Calculated properties

crystal, space group, case, theory, result
Au6Ag5Ge, "Immm, no. 71", -, HSE06 hybrid DFT, calculated energy gap 0.00 eV
1T-hafnium diselenide, -, "In atom occupying a Hf lattice site (In_{Hf}), 11.1% In doping", r2SCAN+D3(BJ), unit cell dimension a 3.766 Å; unit-cell parameter c 6.146 Å; average of the 6 shortest interatomic distances from the doping site 2.747 Å; lattice volume change on a per-atom basis -0.207 %